Computed values

A Cd-on-Al substitution (CdAl) (6-fold site) in YAl3N4 [C2/m] (substitution level 1/12) was studied in PET-OMat-S (machine-learned potential), where its substitution energy equals 4.33 eV.
Within MACE-MPA-0 (machine-learned potential), a Br-on-S substitution (BrS) (next to 3 Sb) in SbNbS4 [P-6m2] (substitution level 1/16) (remark: doubtful: it includes the strain energy of another functional's geometry) is found to have a substitution energy of -1.03 eV.
Nb substituting for Zr (site 2 of 2) in Zr3SiO8 [Cmmm] (1 in 6) was studied in optB88-vdW, where its substitution energy equals 2.62 eV.
Within GGA-PBEsol, a Sn-on-In substitution (SnIn) (site 2 of 3) in In3GaO6 [R3] (substitution level 1/12) is found to have a substitution energy of 0.38 eV.
A Fe-on-Rh substitution (FeRh) (12-fold site) in Rh3Si2 [P-3m1] (substitution level 1/18) was studied in r²SCAN, where its substitution energy equals 1.42 eV.
Cl substituting for Se in antifluorite Li2Se [Fm-3m] (1 in 16) was studied in PW91 (remark: doubtful: it includes the strain energy of another functional's geometry), where its substitution energy equals 1.29 eV.
Within AM05, an Al-on-Mg substitution (AlMg) in MgGa3 [P63/mmc] (substitution level 1/6) (remark: doubtful: it includes the strain energy of another functional's geometry) is found to have a substitution energy of 0.61 eV.
Within GGA-PBEsol, a Mg-on-In substitution (MgIn) in InGaAl2Sb4 [P1] (substitution level 1/4) is found to have a substitution energy of 0.09 eV.
Pd substituting for Cu in Cu3Pt [Pm-3m] (1 in 24) was studied in GGA-PBEsol, where its substitution energy equals 0.21 eV.
Within LDA, Y substituting for Sc (site 1 of 2) in ScMnO3 [P63cm] (1 in 6) (remark: doubtful: it includes the strain energy of another functional's geometry) is found to have a substitution energy of -0.01 eV.
Within optB88-vdW, a Hg-on-In substitution (HgIn) (next to 4 Sb) in In3PSb2 [P3m1] (substitution level 1/12) (remark: doubtful: it includes the strain energy of another functional's geometry) is found to have a substitution energy of 0.50 eV.
A Nb-on-W substitution (NbW) (site 2 of 2) in tungsten mononitride [P63/mmc] (substitution level 1/16) was studied in GGA-PBE, where its substitution energy equals -2.11 eV.